crystal	symmetry	system	method	result	measured
Hf$_{2}$CSb	P6$_{3}$/mmc	-	DFT (r2SCAN)	average DOS within approximately ±0.2 eV of the Fermi level 0.433 states/eV per atom	-
chalcopyrite silver indium sulfide	-	-4.5% (001) biaxial strain, out-of-plane dimension fixed	hybrid DFT (HSE06)	calculated energy band gap 1.6 eV	unstrained AgInS2 (chalcopyrite, I-42d): band gap 1.87 eV (300 K)